DFT results

bare β-Si3N4 (0001) surface, C atom (bonded to 3 H and C) of intact adsorbed Pt(MeCp)Me3, coverage 0.67 per nm² by r²SCAN on r²SCAN+rVV10 geometries (remark: the surface is metastable, as it has a lower form; partly dissociated, with a bond stretched by over 18%; at best metastable, as a reacted form is lower) -> Bader atomic charge q(C) in the electronic ground state 0.03 e, final-state Bader charge of C, including the core-hole charge -1.11 e, ΔN_Bader of the adsorbate (core-hole state minus ground state, overestimates charge transfer) 0.17